Crystal	Space group	System	Method	Remark	Result	experiment
Ta2CoAl3	R-3m	-	r2SCAN	doubtful	Drude plasma energy ħω_p along the c axis 3.567 eV	-
Mg3SnS4	P4/mmm	-	HISS	-	lowest optical phonon frequency at Γ (imaginary shown as negative) 71.84 cm^-1	-
NiIn2	P4/mmm	-	WC	doubtful: it includes the strain energy of another functional's geometry	E_f -0.12 eV atom⁻¹	-
CdTe	R3m	-	r2SCAN	-	E_f -0.56 eV atom⁻¹	CdTe (zincblende, F-43m): formation enthalpy -22.1 kcal/mol
In2Bi2Te5	P-3m1	-	rVV10	-	bulk modulus K 37 GPa	-
AuPS2	Pm	under biaxial strain of +2% in the (100) plane	rev-vdW-DF2	-	cell volume per atom 22.7 Å³ per atom	-
Cd2Hg3S3Se2	Imm2	under biaxial strain of -1.2% in the (001) plane	HSE12s	-	theoretical min. direct gap 0.805 eV; elastic strain energy 1.225 meV/atom; mean in-plane stress (negative in compression) -0.606 GPa	-
Mg5ZnS2Te4	P3m1	-	r2SCAN	-	lowest optical phonon frequency at Γ (imaginary shown as negative) 24.73 cm^-1	-
CaCu2Se2	P-3m1	-	PBEsol	-	theoretical min. direct gap 0.673 eV	-
Ga2AlP2Sb	Cm	-	LDA	-	arithmetic mean of the Voigt and Reuss shear moduli 43.39 GPa; isotropic Young's modulus in the Voigt–Reuss–Hill (VRH) scheme 109.7 GPa; Poisson's ratio (Hill) 0.265; theoretical Vickers hardness (Hv, empirical model) 6.552 GPa; longitudinal wave velocity of the polycrystalline aggregate 5.595 km/s	-
RbKCl2F2	Cmcm	-	r2SCAN+rVV10	-	cell volume per atom 22.7 Å³ per atom	-
Zn3RhGa2	Immm	-	HSE06	-	cell volume per atom 16.3 Å³ per atom	-
Ta3Mo5	C2	-	r2SCAN	-	E_f -0.16 eV atom⁻¹	-
Nb2VSi2	P4/mbm	-	SevenNet-0 (machine-learned potential)	-	E_f -0.61 eV atom⁻¹	-
ZnCd5S4Te2	P1	-	PET-MAD-S 1.6 (machine-learned potential)	-	E_f -0.73 eV atom⁻¹	-
MnFe2Pt	R-3m	-	PBEsol	not the ground state; without LO-TO splitting	highest optical phonon frequency at Γ 298 cm^-1	-
Hf2TaCN2	I4/mmm	-	HSE06	doubtful: it includes the strain energy of another functional's geometry	E_f -1.42 eV atom⁻¹	-
InB4N5	I-4m2	-	HSE06	-	cell volume per atom 7.3 Å³ per atom	-
ZnO	P3m1	under biaxial strain of -2.4% in the (0001) plane	HSE06	-	theoretical bandgap 2.42 eV	unstrained ZnO (phase not stated): band gap 3.2 eV (near room temperature)
Ba2AlGa3O8	P1	-	HSE06	doubtful: the cell and its end members may not have kept one structure	energy relative to the composition-weighted average of BaAl2O4 and BaGa2O4 in their C2 forms 3.781 meV/atom	-
MgGa2	P6/mmm	-	PBEsol	-	theoretical bandgap 0.00 eV	-
CsKAsH	P3m1	-	LDA	doubtful: it relaxed to a cell whose proportions differ from the given one's by over 8%	E_f -0.49 eV atom⁻¹	-
Ca4As2BrI	R-3m	-	mBEEF	-	cell volume per atom 30.6 Å³ per atom	-
MoNiAl2	Fm-3m	under biaxial strain of +3% in the (001) plane	HSE03	-	density of states within about 0.2 eV of the Fermi energy 0.734 states/eV per atom; average electron speed at the Fermi level 4.420 10⁵ m/s; mean in-plane stress (negative in compression) 7.564 GPa	-
ScInN2	R-3m	-	LDA	-	E_f -1.34 eV atom⁻¹	-
LuScSe2	R-3m	-	PBEsol	-	bulk modulus K 91 GPa	-
Ca2AgCuS4	C2/m	-	r2SCAN0+SOC	-	theoretical bandgap 1.43 eV	-
CoSnCl5F	P1	at 1 GPa	HSE06	-	lowest optical phonon frequency at Γ (imaginary shown as negative) 84.64 cm^-1	-
CaMgPH	R-3m	under biaxial strain of +2% in the (11-20) plane	r2SCAN	-	cell volume per atom 19.1 Å³ per atom	-
InAl3As4	I-42m	-	PBEsol	-	lowest optical phonon frequency at Γ (imaginary shown as negative) 73.51 cm^-1; lattice thermal conductivity at 300 K, averaged over x, y and z 21.23 W/m-K; phonon thermal conductivity perpendicular to the c-axis at 300 K 22.37 W/m-K; c-axis κ_lat at 300 K 18.96 W/m-K; directionally averaged lattice thermal conductivity at 300 K without isotope scattering 21.28 W/m-K	-
Mg2ZnCdPt2O8	Imm2	-1% [010] uniaxial strain	r2SCAN	-	lowest optical phonon frequency at Γ (imaginary shown as negative) 113.5 cm^-1; direction-averaged optical dielectric constant 4.915; isotropically averaged refractive index n(λ → ∞) 2.217	-
orthorhombic SrCuO2	-	-	HSE06	-	largest atomic spin magnetic moment 0.715 μB	-